Computed values

With r2SCAN+rVV10, we obtain for the etch step (*Ge)(*Si)(*SiH)GeH + HCl(g) → (*Ge)(*SiH)GeHCl + *SiH (HCl breaking the Ge-Si back bond) on H-terminated Si0.5Ge0.5(100)-(2×1) with one H per dimer atom (reacting Ge with initial Ge–H 1.54 Å, Ge–Si 2.40 and 2.46 Å and Ge–Ge 2.44 Å, 2.40 Å bond cleaved, 1.22 nm² supercell) (remark: one random arrangement of the alloy) a length of the new germanium–chlorine bond in the reaction product of 2.19 Å and a length of the new silicon–hydrogen bond in the reaction product of 1.48 Å.